First-principles data

Task: estimate the rev-vdW-DF2 result for an adlayer of atomic C on Si-terminated MnP-type RhSi(011) (axes b < a < c) (1.58 nm² cell) (remark: the surface itself rearranges; lies above a mixture of thinner and denser layers in rev-vdW-DF2).
Answer: work function (5.1 per nm²) 5.14 eV, mean Bader charge per adsorbate (5.1 per nm²) -1.67 e, work function (7.6 per nm²) 4.88 eV and mean Bader charge per adsorbate (7.6 per nm²) -1.66 e

Q: What does r2SCAN+rVV10 give for coherently strained Ti on W(110) (1 monolayer)?
A: The work function is 4.10 eV, the shortest distance from the first layer to substrate W is 2.70 Å, the Bader charge per atom of the first layer is 0.51 e, the magnitude of the top layer's Hirshfeld spin moment per atom is 1.13 μB and the top layer's d-band centre relative to the Fermi level is 1.40 eV.

Task: estimate the rev-vdW-DF2 result for an adlayer of ScCp on Al/Sc-terminated Al3Sc(111) (2.03 nm² cell) (remark: the surface itself rearranges; at best metastable in rev-vdW-DF2).
Answer: work function (4.9 per nm²) 2.80 eV and mean Bader charge per adsorbate (4.9 per nm²) 0.31 e

Task: estimate the rev-vdW-DF2 result for CH3O* on Ir(211) (1.09 nm² cell).
Answer: work function (0.9 per nm²) 5.15 eV, mean Bader charge per adsorbate (0.9 per nm²) -0.39 e, work function (1.8 per nm²) 4.83 eV, mean Bader charge per adsorbate (1.8 per nm²) -0.40 e, work function (3.7 per nm²) 4.25 eV and mean Bader charge per adsorbate (3.7 per nm²) -0.42 e

Task: estimate the rev-vdW-DF2 result for NH3* on Ni-terminated δ-Ni2Si(100) (b < a < c) (1.05 nm² cell).
Answer: work function (1.0 per nm²) 3.91 eV, mean Bader charge per adsorbate (1.0 per nm²) 0.14 e, work function (1.9 per nm²) 3.06 eV, mean Bader charge per adsorbate (1.9 per nm²) 0.12 e, work function (2.9 per nm²) 2.52 eV and mean Bader charge per adsorbate (2.9 per nm²) 0.09 e

Q: What does r2SCAN+rVV10 give for coherently strained Os on Ta(100) (2 monolayers)?
A: The work function is 4.90 eV, the shortest distance from the first layer to substrate Ta is 2.82 Å, the Bader charge per atom of the first layer is -0.54 e, the magnitude of the top layer's Hirshfeld spin moment per atom is 0.00 μB and the top layer's d-band centre relative to the Fermi level is -1.66 eV.

Q: What does r2SCAN+rVV10 give for coherently strained Ru on Cu(100) (1 monolayer)?
A: The work function is 5.40 eV, the shortest distance from the first layer to substrate Cu is 2.64 Å, the Bader charge per atom of the first layer is -0.07 e, the magnitude of the top layer's Hirshfeld spin moment per atom is 0.00 μB and the top layer's d-band centre relative to the Fermi level is -1.62 eV.

Q: What does r2SCAN+rVV10 give for pseudomorphic Os on monolayer h-BN (3 monolayers)?
A: The work function is 5.43 eV, the shortest distance from the first layer to substrate N is 3.43 Å, the Bader charge per atom of the first layer is -0.07 e, the magnitude of the top layer's Hirshfeld spin moment per atom is 0.00 μB and the top layer's d-band centre relative to the Fermi level is -2.15 eV.

Q: What does rev-vdW-DF2 give for CH3C* on Pt(111) (1.29 nm² cell) (remark: a forced packing, past saturation)?
A: The work function (14.8 per nm²) is 2.05 eV and the mean Bader charge per adsorbate (14.8 per nm²) is -0.20 e.

Q: What does r2SCAN give for a free-standing (100) nanofilm (thickness 1.07 nm) of copper (Cu) (Fm-3m) (6 atomic layers, with 7.8 F atoms/nm² adsorbed in an ordered layer on the top face) (remark: this method missed its lab check on elements' work functions)?
A: The work function (mean of the top and bottom faces) is 5.58 eV.

Task: estimate the r2SCAN+rVV10 result for coherently strained Os on Rh(111) (1 monolayer) (remark: the slab's magnetism may be an artefact).
Answer: work function 5.64 eV, shortest distance from the first layer to substrate Rh 2.62 Å, Bader charge per atom of the first layer 0.00 e, magnitude of the top layer's Hirshfeld spin moment per atom 0.00 μB and top layer's d-band centre relative to the Fermi level -1.75 eV

Q: What does rev-vdW-DF2//r2SCAN+rVV10 give for initially unpassivated molybdenum (110) surface with nitrogen adsorbed to an areal density of 14.3 atoms/nm² (0.84 nm² cell) (remark: a rebuilt layer, which a real surface needn't reach; r2SCAN+rVV10 missed its lab check on level shifts)?
A: The work function is 5.00 eV and the change in work function from the unmodified surface is 0.23 eV.